Simulation summary

Q: What does learned potential, on a structure that it relaxed and DFT didn't give for the (101) surface of L10 FeNi (space group P4/mmm) (slab: large)?
A: The COOH adsorption energy E_ads by machine-learned force field (MLFF-optimised geometry, not re-optimised with DFT) is -0.98 eV, the HCOO adsorption energy E_ads by machine-learned force field (MLFF-optimised geometry, not re-optimised with DFT) is -1.58 eV and the E_ads(COOH) − E_ads(HCOO) (MLIP energies, MLIP-relaxed geometry, no DFT relaxation) is 0.60 eV.